| Compound | System | Theory | Remark | Result |
|---|---|---|---|---|
| Al(CH3)3 adsorbed on a Ru(0001) slab already carrying 3.1 Me-amd per nm² | 1.59 nm² cell, Me-amd: N,N'-dimethylacetamidinate | RPBE//rev-vdW-DF2 | the same calculation in rev-vdW-DF2 missed its lab check on clean surfaces; a pose with a barely broken bond is lower; an adsorbed state may be short-lived; it may split as it lands | adsorption energy E_ads (negative = bound) 0.27 eV |
| MoO2F2 adsorbed on Mo(110) precovered with 10.7 Si per nm² | 1.12 nm² cell | RPBE//rev-vdW-DF2 | the same calculation in rev-vdW-DF2 missed its lab check on clean surfaces; the surface itself rearranges; an adsorbed state may be short-lived | adsorption energy E_ads (negative = bound) -1.13 eV |
| Rh(hfac)(CO)2 adsorbed on Rh(111) precovered with 7.6 H per nm² | 1.57 nm² cell, hfac: hexafluoroacetylacetonate | rev-vdW-DF2 | this method missed its lab check on clean surfaces | adsorption energy E_ads (negative = bound) -3.07 eV; change in adsorption energy relative to the clean surface (positive = weaker binding) 0.31 eV |
| Ge(100)-(2×1) with one OH and one H on each dimer (OH all on the same side of the row) and adsorbed SiH3(NiPr2) | molecular adsorption, coverage 0.78 nm⁻² | ωB97M-V//r2SCAN+rVV10 | not checked against measurements; at best metastable, as a reacted form is lower in r2SCAN+rVV10 | adsorption energy (negative if bound) -0.78 eV |